First-principles data

Calculations on TiCuSi2 (P4/nmm) with MS-B86bl yield a density of states within about 0.2 eV of the Fermi energy of 0.478 states/eV per atom. Calculations on Zr₂InN MAX phase (-0.75% uniaxial strain along [0001]) with BEEF-vdW yield a density of states within about 0.2 eV of the Fermi energy of 0.434 states/eV per atom, an E(ε) − E(0) of 0.531 meV/atom and a uniaxial stress σ (positive in tension) of -1.199 GPa. Calculations on MoPt2-type CrNi₂ (Immm) with HISS yield a density of states within about 0.2 eV of the Fermi energy of 0.472 states/eV per atom and a mean magnitude of the group velocity on the Fermi surface of 5.543 10⁵ m/s. Calculations on LuScSi (I4/mmm) with PBEsol+SOC yield a density of states within about 0.2 eV of the Fermi energy of 1.203 states/eV per atom. With HSE06 hybrid DFT, we obtain for Sc2AuCuGe2 (P3m1) a density of states within about 0.2 eV of the Fermi energy of 0.128 states/eV per atom. Calculations on CaGeC (P4/nmm) with HISS yield a density of states within about 0.2 eV of the Fermi energy of 0.152 states/eV per atom. With DFT-LDA, we obtain for W₃Ti (Pmm2) (remark: doubtful) a density of states within about 0.2 eV of the Fermi energy of 0.904 states/eV per atom. With DFT (PBEsol), we obtain for MoNAs (C2/m) a density of states within about 0.2 eV of the Fermi energy of 0.417 states/eV per atom, an arithmetic mean of the Voigt and Reuss shear moduli of 63.91 GPa, a Hill-averaged Young's modulus of 163.9 GPa, a polycrystalline Poisson's ratio ν (Hill average) of 0.282, an aggregate compressional wave velocity VP of 5.265 km s⁻¹ and an isotropic aggregate VS of 2.899 km s⁻¹.